Formula; Symmetry; Case; Functional; Surface energy per unit area [J m⁻²]
hexagonal Zr2SnN; P63/mmc; (10-11) facet; PBEsol; 1.58
Ti3Mo3B4; Amm2; (120) surface; r2SCAN; 3.30
orthorhombic NbWB3; Cmcm; (101) facet; r2SCAN; 2.31
orthorhombic InSbSe3; Pnma; (001) facet; r²SCAN+rVV10; 0.19